According to LAK with a full core hole on r²SCAN geometries, an O atom (of a hydroxyl; neighbours Ga at 1.88 Å (which has 4 O), Ga at 1.91 Å (5 O); H at 0.997 Å; 1.0 Å from the defect) at interstitial H (charge +1; as a hydroxyl; nearest metals Ga at 2.5 Å, Ga at 2.6 Å, Ga at 2.6 Å, Ga at 2.7 Å and Ga at 3.3 Å) in a-GaZnO (Ga:Zn = 5:1) (remark: such values missed their lab check; a learned potential made the glass; includes a lasting rearrangement of the glass) has an O K-edge absorption onset shift relative to the same atom without the defect of 0.89 eV and an O K-edge XAS centroid shift vs. the same atom in the defect-free structure of 1.15 eV. At the LAK with a full core hole on r²SCAN geometries level, the O atom (of those within 4 Å) whose 1s level changes most at an O vacancy (charge 0) in amorphous In-Ga-Zn oxide (In:Ga:Zn = 4:1:1) (remark: such values missed their lab check; a learned potential made the glass; some sites may ionize in a larger cell; some sites aren't minima in HSE06; some sites include a lasting rearrangement of the glass) shows an O K-edge XAS onset shift vs. the same atom without the defect (mean of 25 sites) of -0.30 eV, a shift of the O K-edge absorption threshold with respect to the same atom in the absence of the defect, minimum across 25 sites of -0.88 eV, a ΔE_onset (O K-edge XAS, same atom with defect minus without, max over 25 sites) of 0.54 eV, a spread (1 s.d.) of the X-ray absorption onset shift at the oxygen K edge among 25 sites of 0.34 eV, an O K-edge XANES onset energy shift with respect to the same atom in the defect-free host, averaged over the 4 sites where the absorber is bonded to 2 In and 1 Ga of -0.21 eV and an O K-edge XANES onset energy shift with respect to the same atom in the defect-free host, averaged over the 3 sites where the absorber is bonded to 2 In and 1 Zn of -0.50 eV. At the r²SCAN with a full core hole level, an O atom (neighbours Ga at 1.85 Å (which has 4 O), Ga at 1.90 Å (3 O), Ga at 1.93 Å (4 O); 2.2 Å from the defect) at an O vacancy (charge 0; the missing O was bonded to 4 Ga; nearest metals Ga at 1.8 Å, Ga at 2.1 Å, Ga at 2.3 Å, Ga at 2.3 Å and Ga at 3.2 Å) in a-InGaO (In:Ga = 1:2) (remark: such values missed their lab check; a learned potential made the glass) shows an O K-edge absorption onset shift relative to the same atom without the defect of 0.08 eV and an O K-edge XAS centroid shift vs. the same atom in the defect-free structure of -0.12 eV. According to r²SCAN with a full core hole, an O atom (neighbours In at 2.04 Å (which has 4 O), In at 2.12 Å (5 O), In at 2.15 Å (5 O); 2.58 Å from the defect) at an O vacancy (charge +2; the missing O was bonded to 3 In; nearest metals In at 2.4 Å, In at 2.5 Å, In at 3.0 Å, Zn at 3.1 Å and In at 3.2 Å) in amorphous mixed oxide of indium, gallium and zinc in the atomic proportions 3:1:1 (remark: such values missed their lab check; a learned potential made the glass) has an O K-edge absorption onset shift relative to the same atom without the defect of 0.16 eV and an O K-edge XAS centroid shift vs. the same atom in the defect-free structure of -0.12 eV. According to LAK with a full core hole on r²SCAN geometries, an O atom (neighbours Ga at 1.95 Å (which has 4 O), In at 2.23 Å (6 O), In at 2.24 Å (5 O), In at 2.35 Å (6 O); 2.42 Å from the defect) at an O vacancy (charge 0; the missing O was bonded to 2 In and 1 Ga; nearest metals In at 1.9 Å, In at 2.1 Å, Ga at 2.2 Å, In at 3.6 Å and In at 3.6 Å) in a-InGaO (In:Ga = 2:1) (remark: such values missed their lab check; a learned potential made the glass; it may ionize in a larger cell) has an O K-edge absorption onset shift relative to the same atom without the defect of -0.53 eV and an O K-edge XAS centroid shift vs. the same atom in the defect-free structure of -0.20 eV. At the LAK with a full core hole on r²SCAN geometries level, an O atom (of a hydroxyl; neighbours In at 2.20 Å (which has 6 O), In at 2.22 Å (6 O); H at 0.974 Å; 0.97 Å from the defect) at interstitial H (charge +1; as a hydroxyl; nearest metals Ga at 2.6 Å, In at 2.7 Å, In at 2.7 Å, Zn at 3.2 Å and Ga at 3.2 Å) in amorphous In-Ga-Zn oxide (In:Ga:Zn = 2:3:1) (remark: such values missed their lab check; a learned potential made the glass; includes a lasting rearrangement of the glass) shows an O K-edge absorption onset shift relative to the same atom without the defect of 1.66 eV and an O K-edge XAS centroid shift vs. the same atom in the defect-free structure of 0.73 eV. At the r²SCAN with a full core hole level, an O atom (neighbours Ga at 1.83 Å (which has 4 O), Ga at 1.95 Å (5 O), In at 2.07 Å (4 O); 2.74 Å from the defect) at an O vacancy (charge +2; the missing O was bonded to 1 In and 2 Ga; nearest metals Ga at 2.2 Å, Ga at 2.4 Å, Ga at 2.8 Å, Ga at 2.8 Å and In at 2.9 Å) in a-InGaO (In:Ga = 1:5) (remark: such values missed their lab check; a learned potential made the glass) shows an O K-edge absorption onset shift relative to the same atom without the defect of 0.16 eV and an O K-edge XAS centroid shift vs. the same atom in the defect-free structure of 0.04 eV. At the r²SCAN with a full core hole level, an O atom (of a hydroxyl; neighbours Ga at 1.97 Å (which has 5 O), In at 2.22 Å (6 O), In at 2.47 Å (6 O); H at 0.975 Å; 0.97 Å from the defect) at interstitial H (charge +1; as a hydroxyl; nearest metals Ga at 2.4 Å, In at 2.6 Å, Ga at 2.7 Å, Ga at 2.7 Å and In at 3.2 Å) in amorphous In-Ga-Zn oxide (In:Ga:Zn = 3:2:1) (remark: such values missed their lab check; a learned potential made the glass) shows an O K-edge absorption onset shift relative to the same atom without the defect of 2.21 eV and an O K-edge XAS centroid shift vs. the same atom in the defect-free structure of 0.89 eV.